Calculated properties

Compound  Theory  Remark  E_m of the substitutional Co–Ru vacancy pair along [12̄10] [eV]  E_m of the substitutional Co–Ru vacancy pair along [101̄4̄] [eV]
Co diffusion along the (202̄1)[12̄10] symmetric tilt grain boundary in hcp Ru  RPBE  the same calculation in r2SCAN missed its lab check  1.29  2.29